tungsten molybdenum selenide WMoSe$_{4}$ [Pmma, #51], 2D sheet, 2 layers / DFT-LDA / E$_{vac}$ − E$_{VBM}$ 5.26 eV
MgSiO3, (100) film, about 10 Å thick (on the ordered crystal's own axes) / vdW-DF2 / E$_{vac}$ − E$_{VBM}$ 6.78 eV
alpha-PbF2 [Pnma], (010) surface, 7.7 Å film / HSE06@PBE / E$_{vac}$ − E$_{VBM}$ 7.64 eV
SnGeF4 [P21], sheet, 2 layers / r²SCAN+rVV10+SOC / E$_{vac}$ − E$_{VBM}$ 6.64 eV